First-principles data

- 27R-silicon carbide, silicon vacancy (V(Si)), on the 3a site, fractional coordinates 0, 0, 0.44: HSE06 (2+/+) double donor level above the valence band 1.30 eV, (2+/+) double donor level below the conduction band 1.62 eV, (−/2−) double acceptor level above the valence band 2.43 eV, (−/2−) double acceptor level below the conduction band 0.49 eV
- ZnSiAsP [No. 24], interstitial hydrogen atom (Hᵢ): r2SCAN with HSE06 band edges (+/−) transition level above the valence band 1.09 eV, (+/−) transition level below the conduction band 0.72 eV
- Li4SrP2 [R-3m], Sm on Sr's site: r2SCAN with HSE06 band edges (remark: 4f levels left out) (+/0) donor level above the valence band 1.62 eV, (+/0) donor level below the conduction band 0.03 eV
- TiSn₃O₈ [No. 71], oxygen vacancy (V(O)), 8m site at (0.24, 0, 0.19): r2SCAN with HSE06 band edges (remark: further charges may be stable) (2+/0) transition level above the valence band 2.55 eV, (2+/0) transition level below the conduction band 1.21 eV
- 2H-MoSe2 [P63/mmc], Br on Se's site: r2SCAN+rVV10 with HSE06 band edges (+/0) donor level above the valence band 1.03 eV, (+/0) donor level below the conduction band 0.36 eV, (0/−) acceptor level above the valence band 1.31 eV, (0/−) acceptor level below the conduction band 0.08 eV
- low quartz (silicon dioxide), sulfur–gallium complex (S(O)–Ga(Si)): HSE06 (remark: Ga_Si–S_O(+3) has rearranged away from the named sites; Ga_Si–S_O(+3) may not be converged) (3+/2+) triple donor level above the valence band 0.70 eV, (3+/2+) triple donor level below the conduction band 7.08 eV
- RbGaCr₂O₈ [No. 12], silicon replacing gallium (Si(Ga)): r2SCAN with HSE06 band edges (remark: further charges may be stable) (+/0) donor level above the valence band 2.52 eV, (+/0) donor level below the conduction band 1.24 eV
- AlSiP [P3m1], S on P's site, site 1b at 1/3 2/3 0.09: HSE06 (+/0) donor level above the valence band 1.61 eV, (+/0) donor level below the conduction band 0.04 eV
- Mg₂NF [No. 141], lithium replacing magnesium (Li(Mg)): HSE06 (remark: further charges may be stable) (0/−) acceptor level above the valence band 0.66 eV, (0/−) acceptor level below the conduction band 2.94 eV
- YBi(PO₄)₂ [No. 119], vanadium replacing yttrium: HSE06 (remark: further charges may be stable) (+/0) donor level above the valence band 0.70 eV, (+/0) donor level below the conduction band 5.54 eV, (0/−) acceptor level above the valence band 2.77 eV, (0/−) acceptor level below the conduction band 3.47 eV, (−/4−) transition level above the valence band 5.62 eV, (−/4−) transition level below the conduction band 0.63 eV
- ordered Hf₀.₅Zr₀.₅O₂ [No. 7], vacancy–silicon complex (V(Hf)–Si(Hf)), alloy in an ordered configuration: r2SCAN (remark: the host may rearrange around Si_Hf–v_Hf(-1); Si_Hf–v_Hf(-4) may not be converged) (−/4−) transition level above the valence band 1.04 eV
- CuAl₃P₂Se₂ [No. 115], magnesium replacing copper (Mg(Cu)): HSE06 (+/0) donor level above the valence band 1.83 eV, (+/0) donor level below the conduction band 0.08 eV
- BaSb2Se4 [P21/c], interstitial Sb: HSE06 (remark: further charges may be stable) (3+/+) transition level above the valence band 0.75 eV, (3+/+) transition level below the conduction band 0.90 eV, (+/−) transition level above the valence band 1.00 eV, (+/−) transition level below the conduction band 0.64 eV
- Ba₂ZnBi₂ [No. 72], vanadium replacing zinc: r2SCAN+rVV10 with HSE06 band edges (+/0) donor level above the valence band 0.28 eV, (+/0) donor level below the conduction band 0.27 eV
- Sr₂YAlTe₅ [No. 36], magnesium replacing aluminum (Mg(Al)): HSE06 (remark: further charges may be stable) (+/−) transition level above the valence band 0.19 eV, (+/−) transition level below the conduction band 1.57 eV
- AgZn2GaO4 [I-42m], Ni on Zn's site: HSE06 (+/0) donor level above the valence band 0.25 eV, (+/0) donor level below the conduction band 1.39 eV